Computed values

We ran DFT (r2SCAN) on an O atom (bonded to 1 In and 3 Zn; 3.13 Å from the defect) at an O vacancy holding one H (charge -1; as H on metal; the missing O was bonded to 1 In and 2 Zn; nearest metals Zn at 1.6 Å, Zn at 1.8 Å, In at 1.8 Å, In at 2.8 Å and Zn at 2.8 Å) in amorphous mixed oxide of indium, gallium and zinc in the atomic proportions 1:1:4 (remark: such values missed their lab check; a learned potential made the glass; metals trap two of the electrons, and in HSE06 such forms are almost never as stable as charge +1) and found that its ¹⁷O quadrupole coupling C_Q (eQV_zz/h) is -1.62 MHz and its EFG tensor asymmetry is 0.13. When an O atom (bonded to 3 Ga; 3.58 Å from the defect) at an O vacancy (charge 0; the missing O was bonded to 3 Ga; nearest metals Ga at 1.5 Å, Ga at 1.8 Å, Ga at 2.4 Å, Ga at 2.9 Å and In at 3.6 Å) in amorphous In-Ga oxide (In:Ga = 1:5) is calculated with HSE06 on r2SCAN geometries (remark: such values missed their lab check; a learned potential made the glass), the ¹⁷O quadrupole coupling C_Q (eQV_zz/h) is 4.81 MHz.